Compound & Case & Method & Remark & Result \\
\hline
amorphous-phase In$_2$O$_3$ & O atom (bonded to 3 In; 3.82 Å from the defect) at an O vacancy (charge 0; the missing O was bonded to 3 In; nearest metals In at 1.7 Å, In at 2.1 Å, In at 2.3 Å, In at 3.3 Å and In at 4.0 Å) & HSE06 on r2SCAN geometries & such values missed their lab check; a learned potential made the glass; the structure isn't a minimum in HSE06; it may ionize in a larger cell & C_Q (e²qQ/h) of ¹⁷O 3.89 MHz \\
amorphous In-Ga-Zn oxide (In:Ga:Zn = 2:1:2) & O atom (bonded to 2 In and 2 Zn; 2.86 Å from the defect) at an O vacancy holding one H (charge +1; as H on metal; the missing O was bonded to 3 In and 1 Ga; nearest metals Ga at 1.9 Å, In at 2.2 Å, In at 2.4 Å, In at 2.5 Å and Ga at 3.4 Å) & DFT (r2SCAN) & such values missed their lab check; a learned potential made the glass & C_Q (e²qQ/h) of ¹⁷O 2.66 MHz; EFG tensor asymmetry 0.63 \\
amorphous multicomponent oxide with In, Ga and Zn cations in a mole ratio of 4:2:3 & O atom (bonded to 1 In and 2 Ga; 3.01 Å from the defect) at an O vacancy holding one H (charge -1; as H on metal; the missing O was bonded to 3 In; nearest metals In at 1.4 Å, In at 2.1 Å, In at 2.3 Å, Zn at 2.9 Å and Zn at 3.3 Å) & HSE06 on r2SCAN geometries & such values missed their lab check; a learned potential made the glass; it may ionize in a larger cell; metals trap two of the electrons, and in HSE06 such forms are almost never as stable as charge +1 & C_Q (e²qQ/h) of ¹⁷O 5.67 MHz \\
amorphous InGaZnO4 & O atom (bonded to 3 In and 1 Zn; 3.17 Å from the defect) at interstitial H (charge -1; as a hydroxyl; nearest metals Zn at 2.2 Å, Ga at 2.2 Å, Ga at 2.6 Å, Zn at 2.8 Å and In at 3.1 Å) & DFT (r2SCAN) & such values missed their lab check; a learned potential made the glass; metals trap two of the electrons, and in HSE06 such forms are almost never as stable as charge +1; includes a lasting rearrangement of the glass; the sign means little, as η is near 1 & C_Q (e²qQ/h) of ¹⁷O 3.98 MHz; EFG tensor asymmetry 0.91 \\